Calculated properties

| Formula | Case | Functional | Remark | Log10 of the uptake rate on Ru(0001) over that on HfO2 (150 °C) | Log10 of the uptake rate on Ru(0001) over that on HfO2 (250 °C) | Log10 of the uptake rate on Ru(0001) over that on HfO2 (350 °C) |
|---|---|---|---|---|---|---|
| bare Ru(0001) versus amorphous HfO2 with 6.7 OH per nm² | initial uptake of tetrakis(dimethylamido)hafnium after the inhibitor 3-hexyne (100 Pa; a layer with a one-molecule gap in each cell wherever it stays), precursor at 10 Pa | transition-state theory on r²SCAN+rVV10 (no better than guessing on published processes) | this method missed its lab check on sticking probabilities; first steps on ideal surfaces, not a film's selectivity; one patch of a glass that a learned potential made; this approach missed its lab check on selectivity; uptake on Ru(0001) is rough | -12.0 | -11.8 | -11.5 |